{"compound": "RaGe4O9", "space_group": "P321", "method": "AMSET (on r2SCAN's bands)", "mobility of electrons in the photodiode [cm²/(V s)]": 37.0, "mobility of holes in the photodiode [cm²/(V s)]": 1.0}
{"compound": "LaYO3", "space_group": "P3m1", "system": "temperature: 300", "method": "DFT (r2SCAN)", "lattice thermal conductivity along c at 300 K by the Boltzmann equation in r2SCAN [W/(m K)]": 4.58}
{"compound": "CuZn2InS4", "space_group": "Pmn2_1", "method": "r2SCAN, of the electrons alone, at long wavelengths", "birefringence": 0.043, "refractive index": 2.542}
{"compound": "HfNbInC", "space_group": "P-6m2", "method": "DFT (r2SCAN)", "formation energy [eV per atom]": -0.68}
{"compound": "BiInTe", "space_group": "P-3m1", "system": "temperature: 300", "method": "r2SCAN+rVV10", "remark": "without scattering by electrons", "lattice thermal conductivity in its best direction at 300 K by the Boltzmann equation in r2SCAN [W/(m K)]": 4.06, "mean lattice thermal conductivity with one isotope of each element at 300 K by the Boltzmann equation in r2SCAN [W/(m K)]": 2.93, "lattice thermal conductivity along a at 300 K by the Boltzmann equation in r2SCAN [W/(m K)]": 4.06, "lattice thermal conductivity along b at 300 K by the Boltzmann equation in r2SCAN [W/(m K)]": 4.06, "lattice thermal conductivity along c at 300 K by the Boltzmann equation in r2SCAN [W/(m K)]": 0.61}
{"compound": "LiInS2", "space_group": "Pna21", "method": "DFT (r2SCAN)", "shear modulus [GPa]": 18, "Young's modulus [GPa]": 46}
{"compound": "Ba2La3Ti3NbO15", "space_group": "P3c1", "method": "DFT (r2SCAN)", "shear modulus [GPa]": 64, "Young's modulus [GPa]": 167}
{"compound": "MoCr7", "space_group": "R-3m", "method": "DFT (r2SCAN)", "formation energy [eV per atom]": 0.06}